Calculated properties

Formula, Space group, System, Theory, Remark, Result
"amorphous multicomponent oxide with In, Ga and Zn cations in a mole ratio of 3:1:1", -, "O atom (bonded to 2 In and 2 Zn; 3.15 Å from the defect) at an O vacancy (charge +2; the missing O was bonded to 3 In and 1 Zn; nearest metals In at 2.2 Å, In at 2.4 Å, Zn at 2.7 Å, In at 2.7 Å and Zn at 2.9 Å)", r2SCAN meta-GGA, "not checked against measurements; a learned potential made the glass; without the cell's charged background, about 0.2 eV higher per unit of positive charge; with the core hole its sign may differ", initial-state ΔBE(O 1s) vs. the O mean in the defect-free film 0.59 eV; initial-state oxygen 1s core-electron binding energy minus that of the same atom without the defect 0.24 eV
nitrogen vacancy with added chlorine near the interface between Si2N2O and (001) silicon, -, "located in Si, interface 1 at a distance of 0.2 Å", HSE06 hybrid DFT, one site in one model; the defect moves or rebonds away from this site; not checked against measurements, "binding energy E_b referenced to an isolated Cl atom, positive for a bound state, with the defect charge unchanged at +1 1.98 eV; binding energy relative to an isolated Cl atom with the Fermi level at the Si valence band maximum (positive = bound) 2.24 eV; BE relative to gas-phase atomic Cl (E_F = (E_C + E_V)/2 of Si, positive = favorable binding) 1.98 eV"
clean Al(111), -, "band of the antisymmetric C-H stretch of CH3 bonded to N (mixed with the symmetric C-H stretch of CH3 bonded to N; the lower in wavenumber of 2 such; 6 modes per cell) at the reacting site after the step Hf(NMe2)4 → Hf(NMe2)3* + NMe2*, supercell cross-section 1.1 nm²", rev-vdW-DF2, such values missed their lab check in r2SCAN+rVV10; the product may have lower forms, intensity-weighted centroid of the harmonic frequencies 2885 cm-1
h-BN, P63/mmc, "silicon incorporated on the boron sublattice neighboring interstitial hydrogen, at the measured lattice, charge 0, atom: N with 3 B at 1.45 to 1.46 Å, 2.9 Å from the defect", HSE06 ΔSCF on r2SCAN geometries, such values missed their lab check, ΔE_B(N 1s) relative to the perfect crystal 0.12 eV
hexagonal GeO2, -, "hafnium incorporated on the germanium sublattice neighboring silicon incorporated on the germanium sublattice, charge 0, C1 symmetry, local vibrational mode: the 9th highest of 9, in a phonon gap", r2SCAN meta-GGA, "its lab check passed, but had no case like this", harmonic frequency ω 365 cm-1; harmonic frequency with the defect's ²⁸Si replaced by ³⁰Si 363 cm-1
gaseous MoH(CH3CH(CH3)O)Cp2, -, -, ωB97X-D3(BJ), -, permanent dipole moment 2.68 D
4H-SiC, -, "gallium incorporated on the silicon sublattice neighboring a carbon vacancy, 4H polytype, charge 0, spin 1/2, on the hexagonal site of Si and the quasi-cubic site of C, about Cs symmetry, nucleus: Si with 3 C at 1.87 to 1.89 Å, with the most spin", r2SCAN on HSE06 geometries, -, local spin population from Voronoi analysis 0.385 electrons
amorphous Ga-Zn oxide (Ga:Zn = 2:1), -, "O atom (neighbours Ga at 1.84 Å (which has 3 O), Ga at 1.88 Å (4 O), Ga at 1.93 Å (5 O); 2.86 Å from the defect) at an O vacancy holding one H (charge 0; as H on metal; the missing O was bonded to 2 Ga and 1 Zn; nearest metals Ga at 1.8 Å, Zn at 2.0 Å, Ga at 2.4 Å, Ga at 2.6 Å and Zn at 3.2 Å)", LAK on r2SCAN geometries, not checked against measurements; a learned potential made the glass; it may ionize in a larger cell; this form is never the stable one in HSE06, isotropic hyperfine interaction constant of the ¹⁷O nucleus -44.7 MHz; principal ¹⁷O HFCC (smallest in magnitude) -35.3 MHz; intermediate-magnitude principal value of the ¹⁷O hyperfine tensor -35.6 MHz; oxygen-17 principal hyperfine parameter A of largest magnitude -63.2 MHz
H atom in an interstitial position near the boundary between orthorhombic Hf0.5Zr0.5O2(100) and amorphous Al2O3, -, "0.9 Å into the orthorhombic Hf0.5Zr0.5O2 from interface 2, bonded to 1 O at charge +1, bonded to 1 Al + 1 Hf + 1 Zr at charge -1", HSE06 hybrid DFT, "one site in one model; the H stays a proton, with its electrons on the stack's own atoms; this method missed its lab check", "A_iso(91Zr) of the atom with the highest spin population, q = 0 20.3 MHz"
a-SiO2 terminated by OSi(CH3)3 (2.1 nm⁻²) and OH (2.1 nm⁻²), -, "C atom (in C3H6O; bonded to 3 H and C; one of 2 alike) of reacted acetone (turned into C4H9O (with CH3 from the slab, on Si)), adsorption density 0.69 nm⁻²", r2SCAN+rVV10, "one small patch, and a learned potential made the glass; the surface is metastable, as it has a lower form; other products may be lower", d_C-H 1.09 Å; C-C bond distance 1.53 Å; height relative to the topmost heavy atom of the surface before adsorption -0.2 Å
diamond (C), -, "substitutional aluminum dopant neighboring a substitutional nitrogen dopant, charge +1, spin 1/2, about Cs symmetry, nucleus: C with 4 C at 1.52 to 1.55 Å, 2.36 Å from the atom with the most spin, mean of 2 alike, the lower in isotropic coupling's size of 2 such", r2SCAN on HSE06 geometries, probably depends on the cell's size, local spin population from Voronoi analysis 0.019 electrons
adsorbate layer of CH3O on Ni2Al3(10-11) with Al termination, -, cell cross-section 1.21 nm^2, RPBE//rev-vdW-DF2, "not checked against measurements; the surface itself rearranges; at best metastable in rev-vdW-DF2; the program warned about an electronic state; may be far too high, as forms that rebuild the surface were set aside", "E_f/adsorbate (mean) at 12.4 per nm², gas references CH4, H2O and H2 1.19 eV"
Pca2_1 Hf0.5Zr0.5O2(001) ferroelectric capacitor with Si-terminated CoSi2(001) electrodes under short-circuit boundary conditions, -, "8 cation planes thick, ordered alloy, fluorite-type CoSi2 strained to fit the film, abrupt single-domain model, polarization counted from cubic fluorite, with 1/2 H added for each outermost cation at its top interface, polarized away from the top interface", r2SCAN+rVV10, not checked against measurements; the electrode is strained by up to 5.1%, zero-field surface-normal polarization of the local structure at mid-thickness (cubic fluorite taken as P = 0) 56.0 μC/cm²; electric flux density D at mid-thickness of the film 56.4 μC/cm²; out-of-plane strain ε_33 at the film's midplane (reference: bulk at the same in-plane lattice) -0.1 %
amorphous gallium-zinc oxide (5:1 Ga:Zn), -, "O atom (of a hydroxyl; neighbours Ga at 1.91 Å (which has 5 O), Zn at 1.91 Å (4 O); H at 0.977 Å; 0.98 Å from the defect) at interstitial H (charge -1; as a hydroxyl; nearest metals Ga at 2.3 Å, Zn at 2.4 Å, Ga at 2.6 Å, Ga at 3.1 Å and Zn at 3.2 Å)", r2SCAN ΔSCF, "a learned potential made the glass; metals trap two of the electrons; without the cell's charged background, about 0.2 eV higher per unit of positive charge", O 1s core-level binding energy shift relative to the O average in the defect-free film 0.85 eV
"(Hf_Mg)_1(V_Mg)_1 in rock-salt MgO, 16-f.u. cell", -, "lowest-energy ordering found, zero-stress cell, space group I4/mmm, pseudocubic lattice parameters a ≤ b ≤ c, single domain at 0 K under fixed strain", r2SCAN+rVV10 with PBEsol's Born charges and ε∞, "not checked against measurements; r2SCAN+rVV10 misses the rise in permittivity seen in real (Be,Mg)O films", effective dielectric constant along the c axis over a ±1 MV/cm field range 11.3; induced dipole moment per unit volume along c in a 1 MV/cm field 0.91 μC/cm²; energy stored per unit volume in a 1 MV/cm field parallel to c 0.45 J/cm³
Lu-doped polar orthorhombic Hf0.5Zr0.5O2 (Pca2₁) with Lu on 6.25% of cation sites and charge-compensating vacancies on 1.56% of O sites, -, "(111) thin film, in-plane biaxial strain 0%, one Hf15Zr15Lu2O63 quasirandom supercell, homogeneous ferroelectric switching with the path passing through the tetragonal polymorph", r2SCAN+rVV10, this method missed its lab check; probably an upper bound; real films switch at far lower fields, "intrinsic switching field from the maximum slope of the energy path, forward 11.0 MV/cm; intrinsic E_c from the steepest slope of the path (backward) 10.0 MV/cm"
first intermediate in the aqueous cleavage of the Si-N bond of Si(NH2)(OH)2-NHSiH3 (a cluster model of silicon nitride) by two HF, -, "3 further explicit waters, etchant at 1 mol/L, its parts already together, associative path; at this point: adduct", B3LYP-D4/C-PCM, -, interatomic distance r(Si-N) for the bond to the departing group 1.726 Å; length of the new Si-F bond 1.739 Å; entering group–reaction centre–leaving group bond angle 90 deg
third transition state for Si–N bond cleavage by aqueous H2F3⁻ in the silicon nitride cluster model Si(NHSiH3)2(NH2)-NHSiH3, -, "3 further explicit waters, etchant at 1 mol/L, associative path; at this point: Si-N breaks", ωB97M-V/SMD//B3LYP-D4, -, Wiberg bond order between the central Si and the leaving N 0.12; intrinsic atomic orbital partial charge on the central silicon atom 1.84 e; IAO charge on the leaving N -1.02 e
polar orthorhombic (Pca21) Hf0.5Zr0.5O2 with Sn on 6.25% of the cation sites, -, "clamped to the polar phase's (111) plane at +2% biaxial strain, in its own lowest orientation, one quasi-random Hf15Zr15Sn2O64 cell", DFT-LDA, not checked against measurements, total energy relative to the ferroelectric orthorhombic (Pca2_1) film 0.0 meV per formula unit
"(Sr, Ta) co-doped rutile TiO2 with 1 Sr and 2 Ta on Ti sites in 16 formula units", -, "most stable arrangement identified, P1 cell fully relaxed at 0 GPa", HSE06 on r2SCAN+rVV10 geometries, not checked against measurements; the rutile cell can't hold a distortion that may lower it, theoretical band-gap energy 3.47 eV
Co diffusion along the coincidence interface of Cu(111) with C-terminated 3C-SiC(-1-1-1), -, "matched at 13:9 surface cells, rotated by 13.9°, SiC strained by -1.4% and -1.4%", DFT (PBEsol), the same calculation in r2SCAN missed its lab check; an idealized interface, "relative energy of substitutional Co, referenced to the most stable Co state there 0.00 eV; ΔE(Co_Cu–V_Cu) vs. the lowest-energy Co configuration there 0.68 eV"
"amorphous multicomponent oxide with In, Ga and Zn cations in a mole ratio of 1:1:2", -, "O atom (bonded to 1 In, 1 Ga and 2 Zn; 2.84 Å from the defect) at an O vacancy with one H 2.1 Å away (charge -1; as H on metal; the missing O was bonded to 2 Ga and 1 Zn; the metals nearest to the vacant site are Ga at 1.4 Å, Ga at 1.4 Å, Zn at 2.1 Å, In at 3.1 Å and Zn at 3.1 Å)", r2SCAN meta-GGA, "not checked against measurements; a learned potential made the glass; metals trap two of the electrons, and in HSE06 such forms are almost never as stable as charge +1; without the cell's charged background, about 0.2 eV higher per unit of positive charge; with the core hole its sign may differ", initial-state ΔBE(O 1s) vs. the O mean in the defect-free film 0.37 eV; initial-state oxygen 1s core-electron binding energy minus that of the same atom without the defect -0.24 eV
individual W atom on the (100) surface of Nb, -, -, r2SCAN+rVV10, -, place-exchange energy with a surface atom 0.155 eV
elementary step Mo(NH2)(HI)I2* → Mo(NH2)I2* + HI* on the Mo/N termination of β-Mo2N(001), -, -, harmonic transition-state theory on optB88-vdW//rev-vdW-DF2, "the same calculation in rev-vdW-DF2 missed its lab check on barriers; close to its periodic image, so may depend on the cell's size", log10 of the forward rate coefficient in s⁻¹ at 200 °C 10.3; log10 of the forward rate coefficient in s⁻¹ at 300 °C 10.8; log10 of the forward rate coefficient in s⁻¹ at 400 °C 11.2
amorphous indium-zinc oxide (2:1 In:Zn), -, "O atom (bonded to 2 In and 2 Zn; 3.75 Å from the defect) at an O vacancy holding one H (charge -1; as H on metal; the missing O was bonded to 2 In and 2 Zn; nearest metals Zn at 1.8 Å, In at 1.8 Å, Zn at 2.3 Å, In at 2.3 Å and Zn at 3.3 Å)", r2SCAN meta-GGA, "such values missed their lab check; a learned potential made the glass; the structure isn't a minimum in HSE06; it may ionize in a larger cell; metals trap two of the electrons, and in HSE06 such forms are almost never as stable as charge +1", ¹⁷O C_Q 2.52 MHz; asymmetry parameter η of the electric field gradient tensor 0.70
wet-chemical oxidation of the Si-Si bond in the silicon model cluster Si(OH)3-Si(OH)3 by aqueous HO2⁻, -, "with 3 extra water molecules treated explicitly, 1 mol L⁻¹ etchant, oxidation via a multistep mechanism", PBE0-D3(BJ)/SMD//B3LYP-D4, this method missed its lab check, "Gibbs free energy of the reactant complex relative to the separated reactants at 25 °C -20.7 kJ/mol; relative Gibbs energy of TS1 (Si-O bond forming and H transfer, 25 °C, separated reactants taken as zero) 7.0 kJ/mol; free energy of the intermediate before bond cleavage with respect to the isolated reactants at 25 °C -4.6 kJ/mol; ΔG(TS2) vs. separated reactants (Si–O forming, Si–Si and O–O breaking, 2 H transfers, 25 °C) 8.1 kJ/mol; Gibbs free energy change from the separated reactants to the product complex at 25 °C -603.5 kJ/mol"
ligand-transfer intermediate in the gas-phase reaction WBr5 + TiCl4 → WBr4Cl + TiBrCl3, -, "2S+1 = 2, both reacting bonds (old and new) present", ωB97X-D3(BJ), -, r_Ti–Br (bond formed during the reaction) 2.67 Å; MBO(Ti–Br) for the bond formed during the reaction 0.53
"Al(CH3)3(ads) on (Al,Co)-terminated CoAl(110) with PF3(ads) already present at 3.3 nm⁻²", -, cell cross-section 0.91 nm^2, r2SCAN+rVV10//rev-vdW-DF2, the same calculation in rev-vdW-DF2 missed its lab check on clean surfaces; it may split as it lands; an adsorbed state may be short-lived; the slab's lower magnetic state isn't used, "E_ads − E_ads(clean surface), positive if weaker 0.39 eV"
hexagonal GaN, -, "gold incorporated on the gallium sublattice, charge +1, spin 3/2, about C3v symmetry, nucleus: Ga with 4 N at 1.94 to 1.96 Å, 3.23 Å from the atom with the most spin, mean of 3 alike", HSE06 hybrid DFT, the isotropic part lacks core polarization, isotropic hyperfine parameter a(⁶⁹Ga) -17.0 MHz; dipolar hyperfine coupling T(⁶⁹Ga) (A∥ = A_iso + 2T) 0.84 MHz
binding of C6H4O2²⁻ to [Bi(C6H4O2)(H2O)3]⁺ in water to give [Bi(C6H4O2)2]⁻ and 3 H2O, -, "ligand, in any protonation state: catecholate", PBE0-D3(BJ)/SMD//B3LYP-D4 with no outer waters, the same calculation in ωB97M-V/SMD missed its lab check; the method's mean absolute error on like measurements is 10.0 log units, log₁₀ K_bind (25 °C) 31.5
β-Si3N4(0001) with 6.0 NH2/nm² and 6.0 NH/nm², -, "loss peak (mostly the scissor of NH2 bonded to Si) in the infrared difference spectrum (after less before, reacting groups only, field normal to the surface, 20 cm-1 line width) of the step N-H* + Ru(EtCp)(dmpd) → N-Ru(EtCp)* + Hdmpd (dmpd = 2,4-dimethylpentadienyl), supercell cross-section 1.5 nm²", r2SCAN+rVV10, such values missed their lab check in r2SCAN+rVV10; the product may have lower forms, harmonic frequency ω 1533 cm-1
bixbyite In2O3, -, "erbium incorporated on the indium sublattice, In(C2) site, q = +2, without phonon-carrier scattering, n_def = 1e20 cm⁻³", PBEsol (partly with r2SCAN force constants) + T-matrix and Boltzmann transport, the same calculation in r2SCAN missed its lab check on dopants that give free carriers, mode-averaged phonon scattering rate at 0.5 THz due solely to defect-induced mass disorder 0.0036 ns⁻¹; mode-averaged phonon scattering rate at 1 THz due solely to defect-induced mass disorder 0.063 ns⁻¹; mode-averaged phonon scattering rate at 1.5 THz due solely to defect-induced mass disorder 0.39 ns⁻¹; mode-averaged phonon scattering rate at 2 THz due solely to defect-induced mass disorder 1.7 ns⁻¹; mode-averaged phonon scattering rate at 3 THz due solely to defect-induced mass disorder 13 ns⁻¹; mode-averaged phonon scattering rate at 4 THz due solely to defect-induced mass disorder 17 ns⁻¹